Computed values

The reaction MoCl5 → MoCl4* + Cl* at a full inhibitor layer of pivalic acid (bound by tBuCOOH + OH* → C5H9O2* + H2O; 3.6 per nm²) on amorphous Al₂O₃ surface with an OH density of 7.2 nm⁻² (surface cell area 1.11 nm²) was studied in HSE06-D3(BJ)//r²SCAN+rVV10 (remark: not checked against measurements; from a constrained structure, not a true saddle; one patch of a glass that a learned potential made; the slab has a lower form), where its ΔE‡ relative to the separated reactants equals 3.05 eV, its activation barrier from the adsorbed state equals 3.56 eV and its inhibitor-induced shift in transition-state energy (inhibited minus uninhibited surface, each at its best site) equals 5.01 eV.

Within r²SCAN + harmonic transition-state theory, a Ge dangling bond (backed by two Si and one Ge) near the interface of SiO2 on relaxed Si0.5Ge0.5(001) (1.4 Å into the Si0.5Ge0.5 from interface 1, total charge 0, reaction: Ge• + H2 → Ge-H + H) (remark: one path at one site in one model; the released atom ends up bonded, not free; only H's modes are counted; no tunnelling; the same calculation in HSE06 missed its lab check) is found to have a factor by which the forward reaction is faster with hydrogen than with deuterium at 125 °C of 4.9, a factor by which the forward reaction is faster with hydrogen than with deuterium at 400 °C of 2.9, a reverse H/D kinetic isotope effect at 125 °C of 3.9 and a reverse H/D kinetic isotope effect at 400 °C of 2.2.